DFT results

[DFT (r2SCAN)] O on N's site with added H near the interface of pseudomorphic Al0.25Ga0.75N on GaN(0001), 3.4 Å into the Al0.25Ga0.75N from interface 1, the Ga face, (0001), of GaN against Al0.25Ga0.75N (remark: one site in one model; not checked against measurements): binding energy (positive if bound) relative to interstitial H 5.0 Å into the Al0.25Ga0.75N (Fermi level at the CBM of GaN) = 0.56 eV